Calculated properties

Formula & System & Method & Remark & Quadrupole coupling C_Q of ¹¹⁵In [MHz] \\
\hline
low-density amorphous InGaZnO4 (4.75 g/cm³) & In atom (bonded to 5 O; 3.84 Å from the defect) at interstitial H (charge +1; as a hydroxyl; nearest metals Ga at 2.4 Å, Zn at 2.6 Å, Ga at 3.2 Å, In at 3.2 Å and Ga at 3.4 Å) & LAK on r2SCAN geometries & such values missed their lab check, which had only other elements; a learned potential made the glass; includes a lasting rearrangement of the glass & 228 \\